Task: estimate the r²SCAN+rVV10 result for amorphous Al35K24B23Si18 oxide (remark: a learned potential made the glass).
Answer: mean bond distance 2.102 Å and energy of formation ΔE_f -2.85 eV/atom

Q: What does r²SCAN+rVV10 give for glassy B0.63Ca0.37O0.892N0.282 (remark: a learned potential made the glass)?
A: The mean bond distance is 1.970 Å and the energy of formation ΔE_f is -2.45 eV/atom.

Task: estimate the r²SCAN+rVV10 result for glassy Si0.5B0.3Ca0.1Mg0.1O1.004N0.43 (remark: a learned potential made the glass).
Answer: mean bond distance 1.767 Å and energy of formation ΔE_f -2.28 eV/atom

Task: estimate the r²SCAN+rVV10 result for glassy Si0.52Ca0.22La0.14B0.12O0.791N0.573 (remark: a learned potential made the glass).
Answer: mean bond distance 2.053 Å and energy of formation ΔE_f -2.35 eV/atom